Computed values

Compound; Symmetry; Case; Theory; Remark; Result
wurtzite boron nitride; -; neutral interstitial B, 36-atom supercell; BLYP; doubtful: the moment doesn't fit the electron count, so bands are partly filled on this k-mesh; "total magnetization of the cell 0.794 μB; highest spin magnetic moment among all atomic sites 0.110 μB"
ferroelectric lithium tantalate; -; Hf atom occupying a Ta lattice site, 12.5% Hf substitution; PBE; -; "total magnetization of the cell 0.999 μB; highest spin magnetic moment among all atomic sites 0.083 μB"
In3Al2PAs4; Cm; Sn atom occupying an As lattice site (site 1 of 4), 1 out of 12; r2SCAN; doubtful: the moment doesn't fit the electron count, so bands are partly filled on this k-mesh; "total magnetization of the cell 0.557 μB; highest spin magnetic moment among all atomic sites 0.098 μB"
MgCd2STe2; I-4m2; neutral Te antisite on the Cd site, 30-atom supercell; r2SCAN; -; "total magnetization of the cell 2 μB; highest spin magnetic moment among all atomic sites 0.514 μB"
scandium indium gallium nitride ScInGaN3; Imm2; neutral Sc vacancy, 30-atom supercell at -2.4% (001) epitaxial strain, {001} in tetragonal indexing; LDA; -; "total magnetization of the cell 3 μB; highest spin magnetic moment among all atomic sites 0.749 μB"
ScAlO3; R3; Mn substituting for Sc (site 2 of 2), 1 in 8; PBEsol; -; "total magnetization of the cell 4 μB; highest spin magnetic moment among all atomic sites 3.097 μB"
zinc-blende zirconium monocarbide; F-43m; neutral interstitial Zr, 32-atom supercell; PBE; doubtful: the moment doesn't fit the electron count, so bands are partly filled on this k-mesh; "total magnetization of the cell 3.551 μB; highest spin magnetic moment among all atomic sites 0.221 μB"
SnSi5C6; C2; neutral C interstitial, 36-atom cell; PBEsol; doubtful: the moment doesn't fit the electron count, so bands are partly filled on this k-mesh; "total magnetization of the cell 1.396 μB; highest spin magnetic moment among all atomic sites 0.328 μB"
strontium hafnium zirconium oxide Sr2HfZrO6; I4/m; N atom occupying an O lattice site (6-fold site), 1 out of 24; r2SCAN; -; "total magnetization of the cell 1 μB; highest spin magnetic moment among all atomic sites 0.582 μB"
willemite-II silicon nitride; -; neutral N vacancy, 28-atom supercell; PBEsol; -; "total magnetization of the cell 1 μB; highest spin magnetic moment among all atomic sites 0.093 μB"
WMoSSe3; P3m1; neutral Mo antisite on the Se site (site 3 of 6), 36-atom supercell; rev-vdW-DF2; doubtful: the moment doesn't fit the electron count, so bands are partly filled on this k-mesh; "total magnetization of the cell 1.841 μB; highest spin magnetic moment among all atomic sites 1.366 μB"
PdNi2; P-3m1; neutral O interstitial, 27-atom cell; PBE; doubtful; total magnetization of the cell 14.97 μB